Computed values

- Ga3InP4 (Pm), at 1.5 GPa: HSE06 (remark: without LO-TO splitting) highest Γ-point phonon frequency 395 cm-1
- tetragonal strontium acetylide, -1.5% biaxial strain in the (001) plane: PBEsol+D3(BJ) computed energy band gap 1.1 eV
- LiZnAs (R-3m): r2SCAN+rVV10 softest optical mode frequency at q = 0 (negative if unstable) 51.85 cm-1
- AsTeY2 (R-3m), on the lattice of Y2PTe: r2SCAN average DOS within approximately ±0.2 eV of the Fermi level 0.351 states/eV per atom, mean carrier speed at the Fermi energy 6.546 10⁵ m/s, orientationally averaged unscreened plasma frequency 4.163 eV, unscreened plasma energy in the basal plane 4.588 eV, bare c-axis plasma frequency ω_p,c 3.143 eV, orientation-averaged ρλ product 19.80 10⁻¹⁶ Ω m²
- MgO2Zn (P6_3mc), at 3 GPa: vdW-DF-C09 average volume per atom 12 A^3/atom
- V2ZnN (P63/mmc): r2SCAN ρ(300 K) 38 μΩ·cm
- Bi2ScO4F (C2/m): SevenNet-l3i5 (machine-learned potential) (remark: without LO-TO splitting) highest Γ-point phonon frequency 519 cm-1
- PtS6SnZr (P3m1): PET-OMAD-S+D3(BJ) (machine-learned potential) (remark: doubtful: it relaxed to a cell whose proportions differ from the given one's by over 8%) B_0 56 GPa